Calculated properties

| Crystal | Space group | System | Theory | Mean ΔE for complete O2 loss [eV per molecule] | Relative mass loss Δm/m0 on full O2 removal [%] |
|---|---|---|---|---|---|
| La2Ir2O7 | Fd-3m | species: O2 | r2SCAN | 6.09 | 14.5 |